Computed values

TaNbAsN [Pc] / r2SCAN meta-GGA / atomic volume: 16.4 Å3/atom
InTi2YC [#123] / r2SCAN+SOC / atomic volume: 17.9 Å3/atom
SnTiCu2O6 [#25] / rVV10 (remark: not the ground state) / atomic volume: 12.4 Å3/atom
YZr3Al8 [P3m1] / HSE12s+SOC / atomic volume: 18.2 Å3/atom
BiAuS2 [#166], +0.75% biaxial strain in the (0001) plane / WC / atomic volume: 29.0 Å3/atom
SnAl2MgO6 [#146], +1% biaxial strain in the (0001) plane / r2SCAN meta-GGA / atomic volume: 9.8 Å3/atom
Ca2IrRhN2 [Pmmm] / GGA-PBEsol / atomic volume: 15.7 Å3/atom
Pb5Sn3Rh4 [#215], +2.4% uniaxial strain along [110] / SevenNet-l3i5 (machine-learned potential) / atomic volume: 24.1 Å3/atom
PtSnS4 [#164], +1.5% uniaxial strain along [1-100] / rev-vdW-DF2 / atomic volume: 20.8 Å3/atom
Zr3AgAu5Al3 [Imm2] / DFT-LDA / atomic volume: 17.2 Å3/atom
CaBiS3 [C2/m] / r2SCAN meta-GGA / atomic volume: 27.4 Å3/atom
TiAg2BeSe4 [#82], at 2 GPa / r2SCAN meta-GGA / atomic volume: 22.6 Å3/atom